Calculated properties

Formula; Space group; measured; Theory; Result
NaI3O8; P-4; -; r2SCAN; CBM effective mass 1.50 m_e
La2PtGe3; Fmmm; -; r2SCAN; "bare Drude plasma energy 2.83 eV; lowest principal unscreened plasma frequency 2.67 eV; lowest volume plasmon energy E_p 13.48 eV; solar absorptivity of the opaque material 51 %; VLT (10 nm film) 28 %; hyperbolic spectral bandwidth Δ(ħω) 0.00 eV"
MnSb3(PO4)6; P1; -; r2SCAN+U shifted to the HSE06 gap; "photon energy at which the direct absorption coefficient reaches 1 μm⁻¹ 4.44 eV; calculated onset energy in excess of the band gap E_g 1.27 eV; photon energy at which the direct absorption coefficient reaches 10 μm⁻¹ 5.09 eV; absorption coefficient at 589 nm from direct transitions 0.00 per μm; photovoltaic efficiency limit of a 0.5 μm film from direct optical transitions 0.1 %"
Ba4CaTe5; R-3m; -; r2SCAN+rVV10; volume 40.8 Å^3/atom
TlNpCl6; P-31c; -; r2SCAN+rVV10; CBM effective mass 6.70 m_e
ZrPd8Al2; Immm; -; r2SCAN; "interband part of Im ε(ω) at a photon energy of 3 eV 17; interband part of Im ε(ω) at a photon energy of 5 eV 6.6"
CaW2O6; C2/m; -; r2SCAN+U shifted to the HSE06 gap; "zero-frequency electronic refractive index 2.22; electronic contribution to the dielectric constant 4.92; refractive index n (λ = 589 nm) 2.36; long-wavelength birefringence 0.445; birefringence at 589 nm 0.644; photon energy at which the direct absorption coefficient reaches 1 μm⁻¹ 1.84 eV"
TlLu2F7; Cmmm; -; r2SCAN; "shortest Lu–F bond length 2.14 Å; shortest Tl–F bond length 2.98 Å"
Y5Nb2O12; C2/m; -; r2SCAN shifted to the HSE06 gap; "photon energy at which the direct absorption coefficient reaches 10 μm⁻¹ 1.74 eV; photovoltaic efficiency limit of a 0.5 μm film from direct optical transitions 14.9 %"
Ce4NpS10; I4/m; -; r2SCAN; "average QTAIM atomic volume of Ce 18.2 Å^3; average QTAIM atomic volume of Np 18.6 Å^3; average QTAIM atomic volume of S 25.9 Å^3"
C10H24GaN3; P-1; -; HSE06; "calculated smallest valence-to-conduction band separation at the same k-point 5.55 eV; calculated band gap with SOC 5.55 eV"
Ti8In2C3N3; P-3m1; -; r2SCAN; product of resistivity and electron mean free path along the least favourable axis 59.3 ×10⁻¹⁶ Ω m²
PtS2Cl6; P-1; -; r2SCAN+rVV10 shifted to the HSE06 gap; "refractive index n at 37° from [100] (λ = 589 nm) 2.04; principal refractive index at 589 nm (28° from b) 2.33; index of refraction at 589 nm for light polarized 10° from the c-axis 2.35"
Tl3Mn2CrTe6; C2/m; -; r2SCAN+rVV10; calculated band gap with SOC 0.00 eV
Ni3CuAl4; P4/mmm; -; r2SCAN; "shortest Ni–Al bond length 2.46 Å; shortest Cu–Al bond length 2.56 Å"
HfNbSnC; P-3m1; -; r2SCAN; incompressibility 159 GPa
LaCuGa2Al4; P4/mmm; -; r2SCAN; product of resistivity and electron mean free path along the least favourable axis 29.6 ×10⁻¹⁶ Ω m²
V12Ge3Si; Pmmm; -; r2SCAN; "intraband plasma frequency 2.99 eV; rms Fermi velocity ⟨v_F²⟩^(1/2) 1.95 ×10⁵ m/s; ρλ 11.7 ×10⁻¹⁶ Ω m²; minimum plasma frequency 2.95 eV; maximum plasma frequency 3.02 eV; resistivity scaling figure of merit ρλ for the best axis 11.6 ×10⁻¹⁶ Ω m²"
zinc orthoarsenite; Pbam; refractive index 1.82 (reinerite, at 589 nm, greatest principal value); r2SCAN shifted to the HSE06 gap; "zero-frequency electronic refractive index 1.79; electronic contribution to the dielectric constant 3.20; refractive index n (λ = 589 nm) 1.82; long-wavelength birefringence 0.051; birefringence at 589 nm 0.055; Abbe number V_d 31"
AgSn2Sb2; C2/m; -; r2SCAN+rVV10; "interband part of Im ε(ω) at a photon energy of 3 eV 15; interband part of Im ε(ω) at a photon energy of 5 eV 5.2"
Rb2F3; Cmc21; -; HSE06; max. abs. magnetic moment per F atom (within atomic spheres) 0.53 μ_B
C9H10ClCuNO3P; P-1; -; r2SCAN+rVV10; "distance to the convex hull 311 meV per atom; cohesive energy per atom 4.71 eV per atom; mass density 1.85 g/cm^3"
Ta2Pd3Se8; Pbam; -; r2SCAN; "hole effective mass along b 1.3 m_e; hole eff. mass (a direction) 1.7 m_e; effective mass of holes in the c direction 1.9 m_e"
Y2PdGa7; P4mm; -; r2SCAN; "mean net atomic charge of Y from Bader analysis 1.69 e; mean net atomic charge of Pd from Bader analysis -1.23 e; mean net atomic charge of Ga from Bader analysis -0.31 e"